DFT results

compound; space group; case; theory; result
trigonal TaWS₂Se₂; P3m1; +3% biaxial strain in the (0001) plane; r2SCAN+D3(BJ); lattice strain perpendicular to the (0001) planes -0.943 %
trigonal Pb₂GeSi₉; P3m1; -; DFT (r2SCAN); "density 4.439 g/cm^3; average nearest-neighbor distance 2.417 angstrom; lattice parameter a 3.986 angstrom; cell length c 20.11 angstrom; Pb-site bond length averaged over the 4 nearest neighbours 2.612 angstrom"